{"formula": "tetragonal GaMoTa₂", "sg": "No. 123", "case": "Sn_{Ga} center, 1 out of 8", "xc": "hybrid DFT (HSE06)", "ΔE_sub [eV]": 0.86}
{"formula": "B2 RuSi", "case": "Sb_{Si} center, 1 out of 16", "xc": "SOGGA", "remark": "doubtful: the average over energy may be far from the value at the Fermi level itself, and can even change the other way", "electronic DOS in a window of about ±0.4 eV centered on the Fermi energy [states/eV per atom]": 0.245}
{"formula": "Nb5Co", "sg": "P4/mmm", "xc": "DFT (PBEsol)", "computed bandgap energy [eV]": 0.00}
{"formula": "monoclinic C₈Si₅Ta₃", "sg": "No. 6", "case": "B_{Si} center (site 3 of 5), 1 out of 10", "xc": "DFT (r2SCAN)", "electronic DOS in a window of about ±0.4 eV centered on the Fermi energy [states/eV per atom]": 0.321}